First-principles data

According to HSE12s, a (112̄0)-oriented surface of CrZrCN (R3m) (6.3 Å film) (remark: not the ground state) has a calculated band gap of 0.00 eV. At the DFT (r2SCAN) level, As_{Se} (next to 1 Hg and 3 Zn) in ordered Hg₀.₂₅Zn₀.₇₅Se₀.₅Te₀.₅ (R3m) (12.5% As) shows a lattice parameter a of 4.200 Å, a length of lattice vector c of 42.38 Å, a mean distance between the dopant and its 4 nearest neighbours of 2.441 Å and a volume change per atom of -0.890 %. According to hybrid DFT (HSE06), a (101̄0)-oriented surface of Hf₂Zr₇ (P6̄2m) (7.5 Å film) has a WF of 4.12 eV. At the mBEEF level, the (110) surface of Hf2FeIn (P4/mmm) (8.6 Å film) shows a WF of 4.26 eV. According to DFT (LDA), ordered Cs₀.₅K₀.₅OsF₆ (R3̄m) (remark: doubtful: it includes the strain energy of another functional's geometry) has a formation energy of -2.49 eV per atom. According to BEEF-vdW, MgCu₂GeSe₄ (I4̄2m) (remark: doubtful: the gap is so narrow that the bands may be inverted) has a harmonic average of the effective mass of holes over crystal directions of 0.179 mₑ. At the r2SCAN-L level, Zr₂AuAl₂ (P4/mbm) shows a D(E) averaged from about 0.2 eV below to about 0.2 eV above E_F of 0.350 states/eV per atom. According to TASK, V_{I}⁰ in K₂TeI₄ (I4/mmm) (28-atom cell) has a net spin magnetisation per cell of 1 μB and a maximum atom-resolved spin moment of 0.328 μB. According to WC, In_{Mg} (site 3 of 3) in ordered Mg₀.₇₅Zn₀.₂₅O (C2/m) (1 in 12) has a calculated max. energy gap near E_F of 1.905 eV and a calculated energy gap between occupied and unoccupied states of 0.000 eV. At the PET-OMat-S (machine-learned potential) level, MgLa3Al (Cmcm) (remark: without LO-TO splitting) shows a highest Γ-point phonon frequency of 209 1/cm. At the r2SCAN+D3(BJ) level, Ge4Ga4Bi4SeS3 (P3m1) shows a mixing energy relative to GeGaBiSe and GeGaBiS in the P3m1 structure of -0.738 meV per atom. At the DFT (r2SCAN) level, a neutral H interstitial in V2O5 (Cc) (28-atom cell) shows a maximum host-atom displacement of 0.854 Å. According to DFT (PBEsol), a (100)-oriented surface of SrSnS₂ (P2₁/m) (8.4 Å film) has an ionisation energy of 4.47 eV. At the rev-vdW-DF2 level, NbMoSe₂Te₂ (Cm) shows a formation energy of -0.53 eV per atom. According to DFT (PBEsol), a (0001)-oriented surface of TaSn₂ (P6₄22) (12.3 Å film) has a surface energy σ of 1.42 J/m^2. According to r2SCAN+D3(BJ)-ATM, Ga substituting for Sn in CdSnO3 (Pnma) (1 in 8) has a net spin magnetisation per cell of 0.998 μB and a maximum atom-resolved spin moment of 0.126 μB.